DFT results

[PBEsol] TaVSi (No. 189): energy of formation = -0.59 eV per atom
[r²SCAN+rVV10+SOC] HfSnPtS6 (No. 149): energy of formation = -0.93 eV per atom
[PBEsol] Pb4SnS5 (No. 87): energy of formation = -0.54 eV per atom
[HSE06] Pd6Al (No. 148) (remark: doubtful: it includes the strain energy of another functional's geometry): energy of formation = -0.49 eV per atom
[PBEsol] ScNi2Ag (No. 123): energy of formation = -0.30 eV per atom
[PBEsol] Y2Ag2Te3Se (P-3m1): energy of formation = -0.96 eV per atom
[r²SCAN+SOC] ZrPd2Zn2 (P4/mbm) (remark: doubtful: it includes the strain energy of another functional's geometry): energy of formation = -0.51 eV per atom
[r2SCAN] YScSi3Ge3 (No. 12): energy of formation = -0.36 eV per atom
[PET-OMat-S (machine-learned potential)] Zr5GaIn2 (No. 140): energy of formation = -0.36 eV per atom
[PBEsol] CdMg5Te6 (No. 8): energy of formation = -0.75 eV per atom
[rev-vdW-DF2] W6S8TeSe3 (No. 8): energy of formation = -0.75 eV per atom
[r2SCAN] CoCu7 (No. 11) (remark: doubtful): energy of formation = 0.07 eV per atom
[LDA] FeIr2Rh (No. 139) (remark: doubtful: it includes the strain energy of another functional's geometry): energy of formation = 0.00 eV per atom
[r2SCAN] SrLa2Cu4Ag2 (No. 38): energy of formation = -0.17 eV per atom
[PET-OMAD-S (machine-learned potential)] SnZrS3 (No. 62): energy of formation = -1.16 eV per atom
[MS1] Sc2Nb3C4 (C2/m) (remark: doubtful: it includes the strain energy of another functional's geometry): energy of formation = -0.65 eV per atom
[LDA] TiPdSi (No. 189) (remark: doubtful: it includes the strain energy of another functional's geometry): energy of formation = -0.88 eV per atom
[HSE06] MoFe2Pt3 (No. 123) (remark: doubtful: it includes the strain energy of another functional's geometry): energy of formation = -0.44 eV per atom
[PET-OMat-S (machine-learned potential)] TiNb2Ru3 (P4/mmm): energy of formation = -0.36 eV per atom
[r2SCAN] LiAgAl2Sn2Se8 (No. 44): energy of formation = -0.72 eV per atom
[LDA] TiNiCo6 (No. 225) (remark: doubtful: it includes the strain energy of another functional's geometry): energy of formation = -0.07 eV per atom
[r2SCAN] Pd4Cu3InSn (No. 8): energy of formation = -0.33 eV per atom
[PET-OMat-S (machine-learned potential)] Sr2Rh4ZnSn3 (No. 115): energy of formation = -0.59 eV per atom
[HSE06] Ti4Mo4C3N5 (No. 156) (remark: doubtful: it includes the strain energy of another functional's geometry): energy of formation = -0.73 eV per atom